Calculated properties

- AlInGaSb3 in P1: r²SCAN mean distance from Al to its 4 nearest neighbours 2.681 Å
- AuGaAl, (110) film, about 11 Å thick, with Sn for the outermost Al: WC work function 4.37 eV
- (11-20)-oriented IGZO surface in R3m, 6.6 Å thick layer: AM05 (remark: doubtful: it includes the strain energy of another functional's geometry) surface energy 1.11 J/m2
- HfTeS2, Cl_Te in a sheet, 12.5% Cl-doped: PBEsol height between the outermost atoms 6.643 Å, mean distance from the doped site to its 4 nearest neighbours 2.594 Å, change in area per atom -0.581 %
- ordered K0.5Na0.5Ta0.5Nb0.5O3 in Pmmm: MACE-MPA-0 (machine-learned potential) shear modulus (Hill average) 101.4 GPa, Young's modulus (Hill average) 254.8 GPa, highest zone-centre vibration of the computed cell 864.0 cm⁻¹, Poisson's ratio (Hill average) 0.256, longitudinal speed of sound in a polycrystal 7.483 km/s, transverse speed of sound in a polycrystal 4.284 km/s
- ordered WSe1.75Te0.25 in Pm, V_Se^× (site 7 of 7), 24-atom cell, μ_i = μ_i(pure element): MACE-MPA-0+D3(BJ) (machine-learned potential) formation energy 3.11 eV
- Zn3Si2GeP6 in P31m: SevenNet-l3i5 (machine-learned potential) elastic constant C44 25.06 GPa, highest zone-centre vibration of the computed cell 431.1 cm⁻¹, Poisson's ratio (Hill average) 0.317, longitudinal speed of sound in a polycrystal 5.147 km/s, transverse speed of sound in a polycrystal 2.665 km/s, elastic Debye temperature 327.1 K
- TiSi, (100) film, about 10 Å thick, with Al for the outermost Si: WC density of states within about 0.2 eV of the Fermi level 0.690 states/eV per atom
- As2Te3 in C2/m, sheet, 3 layers: LDA calculated band gap 0.50 eV [experiment: bulk As2Te3 (C2/m): band gap 1.0 eV (298 K)]
- (001)-oriented β-manganese monoboride surface, 4.1 Å thick layer: r²SCAN (remark: doubtful: it includes the strain energy of another functional's geometry) surface energy 3.40 J/m2
- zirconium tribromide in P6_3/mcm, V_Br^×, Zr-rich environment, 24 atoms per supercell: LDA formation energy 1.75 eV
- (010)-oriented ordered Sn0.2Ge0.8S0.2Te0.8 surface in Cm, 4.2 Å thick layer: PBE calculated band gap 0.87 eV
- Pd2PtSeS5, two-dimensional (2D) nanosheet: HSE06 (remark: doubtful) ionization potential 6.86 eV
- CeZrO2S2 in R3m, two-dimensional (2D) nanosheet, 1-layer: HSE06 calculated smallest direct gap 2.287 eV
- α-quartz SiO2 in P3221, N substituting for O, 1 in 18: PBE calculated widest gap near the Fermi level 4.218 eV, calculated gap between filled and empty levels 0.872 eV [experiment: undoped SiO2 (quartz, P3121): band gap 9.0 eV (approximate)]
- YAl4 in Imma: PET-OMat-S (machine-learned potential) shear modulus (Hill average) 46.81 GPa, Young's modulus (Hill average) 116.1 GPa, highest zone-centre vibration of the computed cell 360.1 cm⁻¹
- hexagonal La2O3 in P-3m1, neutral O vacancy (6-fold site), 30-atom cell, La-rich: MACE-MPA-0 (machine-learned potential) formation energy 0.06 eV
- disilicon dinitride oxide, slab model of the (110) surface, ca. 14 Å thick, outermost nitrogen exchanged for phosphorus: revPBE+D3 electron affinity 3.77 eV
- (010)-oriented AgBiO2 surface in C2/m, 3.5 Å thick layer: PBEsol electron affinity 3.00 eV
- LuGa3 in Pm-3m, (111) surface, 7.2 Å film: r²SCAN surface energy 1.08 J/m2
- GaSb in I-4m2, (100) surface, 13.9 Å film: RPBE+D3 density of states within about 0.2 eV of the Fermi level 0.437 states/eV per atom
- MgCdZn4O6 in Cm: PBE electron effective mass 0.16 m_e
- molybdenum phosphide in P3m1, S_P, site fraction 1/18: rVV10 density of states within about 0.4 eV of the Fermi level 0.376 states/eV per atom
- CoCuSi4 in R-3m: SevenNet-0 (machine-learned potential) (remark: doubtful: it relaxed to a cell whose proportions differ from the given one's by over 8%) lowest optical phonon at the zone centre (negative if imaginary) 73.15 cm⁻¹
- (110)-oriented TiNbSi4 surface in F222, 8.3 Å thick layer: LDA density of states within about 0.2 eV of the Fermi level 0.488 states/eV per atom
- (110)-oriented cesium fluorosilicate surface in Fm-3m, 12.5 Å thick layer: MS2 ionization potential 8.02 eV
- Ti3CrN4 in Pm-3m, Mo_Cr, site fraction 1/4: PBEsol lattice constant a 4.190 Å, mean distance from the doped site to its 6 nearest neighbours 2.160 Å, change in volume per atom 1.034 %
- lithium metal, slab model of the (110) surface, ca. 10 Å thick, outermost lithium exchanged for lead: PBE density of states within about 0.2 eV of the Fermi level 0.469 states/eV per atom
- rhombohedral Al4C3 in R-3m, neutral Al-on-C antisite (6-fold site), under -1.5% of biaxial strain in the (0001) plane, 28-atom cell, C-rich: vdW-DF-cx (remark: doubtful: it includes the strain energy of another functional's geometry) formation energy 5.96 eV
- ordered Ba0.5Sr0.5RuO3 in Imm2: PBE density of states within about 0.4 eV of the Fermi level 0.493 states/eV per atom, spin polarisation near the Fermi level -24.64 %, largest spin moment on one atom 1.031 μB
- nickel monosilicide, slab model of the (010) surface, ca. 10 Å thick, outermost nickel exchanged for cobalt: AM05 work function 4.71 eV
- La5YO9 in Cm, Li_i^×, 30-atom host supercell: r²SCAN net spin moment of the cell 1 μB, largest spin moment on one atom 0.035 μB